## Sc2Se2Te, sheet
DFT (PBEsol) results
average nearest-neighbour interatomic distance: 2.720 Å
distance between the outermost atomic planes: 6.418 Å
a-axis lattice constant: 3.883 Å
average distance from the Sc site to its 6 nearest neighbors: 2.761 Å

## C3 Hf1 Ta1 V1 [P$\bar{3}$m1], 33% unlike-species pairs, P$\bar{3}$m1 ordering
DFT (PBE) results
calculated electronic band gap: 0.00 eV